First-principles data

1. *SiHOH → *SiOH + *H over Mo(321): RPBE//rev-vdW-DF2 activation barrier relative to the adsorbed reactant 0.01 eV